Pt$_{6}$Rh$_{2}$Ru [C2/m, #12] / DFT-LDA (remark: doubtful: it includes the strain energy of another functional's geometry) / enthalpy of formation 0.01 eV atom⁻¹
α-tantalum hemicarbide / SG4 / N(E) within ~0.4 eV of E$_{F}$ 0.264 states/eV per atom
Cr$_{2}$TaZrO$_{8}$ [Cmmm, #65], S substitutional on O (S$_\text{O}$) (next to 2 Cr and 1 Ta), 1-in-16 replacement / PBEsol+DMFT / largest screened d-shell local moment in the paramagnetic phase 2.899 Bohr magnetons / largest instantaneous d-electron local moment 3.066 Bohr magnetons
AlCoRu [Cmcm, #63] / GGA-PBEsol / lattice parameter along the a axis 4.180 Å / b lattice parameter 8.512 Å / cell parameter along the c axis 4.242 Å / density ρ 8.229 g/cm^3 / average nearest-neighbor distance 2.454 Å / shortest nearest-neighbor distance 2.411 Å
TlO$_{3}$Cl [R3m, #160], neutral Cl on the Tl site (Cl$_\text{Tl}$), vs. pure elements, 35 atoms/cell / r²SCAN / formation energy E$_{f}$ 4.23 eV
SrCoRuGe2 [I-4m2], (100) surface, 8.2 Å film / GGA-PBEsol / ionization potential (IP) 4.04 eV
PdCo$_{4}$Zr [F$\bar{4}$3m, #216], neutral C interstitial (C$_\text{i}$), cell size N$_{atoms}$ = 24 / HISS / N(E) within ~0.4 eV of E$_{F}$ 0.302 states/eV per atom / near-E$_{F}$ spin polarization 8.70 % / net μ$_{spin}$ per cell 28.43 Bohr magnetons / maximum atom-resolved spin moment 2.138 Bohr magnetons
PtNa$_{2}$Te$_{2}$ [Cmc2$_{1}$, #36], neutral missing Te atom (V$_\text{Te}$) (7-fold site), vs. pure elements, 30 atoms/cell / DFT-LDA (remark: doubtful: it includes the strain energy of another functional's geometry) / formation energy E$_{f}$ 2.61 eV
Pd$_{2}$Nb(110) [I4/mmm, #139], film 11.8 angstroms in thickness / r²SCAN+rVV10 / surface energy per unit area 2.16 J/m2
Au$_{2}$La$_{3}$As$_{4}$ [C2/m, #12] / MACE-MPA-0 (machine-learned potential) / lowest zone-center optical phonon frequency (negative if imaginary) 27.89 cm^-1
SrAl4O7 [C2/c], Hf substituting for Al (site 2 of 2), 1 in 8 / revM06 / computed maximum gap around the Fermi energy 4.155 eV / computed E$_{LUMO}$ − E$_{HOMO}$ 2.220 eV / net μ$_{spin}$ per cell 0.999 Bohr magnetons / maximum atom-resolved spin moment 0.296 Bohr magnetons; vs observed: SrAl4O7 (C2/c): optical gap = 5.11 eV (powder, doped with 15% Dy3+, combustion synthesis, UV absorption)
VZr$_{3}$Se$_{8}$ [R$\bar{3}$m, #166] / rVV10 / lattice parameter along the a axis 7.468 Å / cell parameter along the c axis 18.98 Å / density ρ 5.199 g/cm^3 / average nearest-neighbor distance 2.642 Å / mean interlayer d-spacing 6.325 Å
pyrite-type PdN2 [Pa-3], Cu substituting for Pd, 1 in 16 / HSE / computed maximum gap around the Fermi energy 0.206 eV / computed E$_{LUMO}$ − E$_{HOMO}$ 0.000 eV
Al$_{3}$CuPd$_{2}$(110) [P4/mmm, #123], film 8.6 angstroms in thickness / GGA-PBEsol / surface energy per unit area 1.30 J/m2
Ga$_{2}$InN$_{2}$As(010) [Imm2, #44], film 7.3 angstroms in thickness / vdW-DF3-opt2 / surface energy per unit area 0.89 J/m2
ScLa$_{2}$Ge$_{2}$(100) [P4/mbm, #127], film 7.5 angstroms in thickness / HISS+SOC / computed band gap 0.00 eV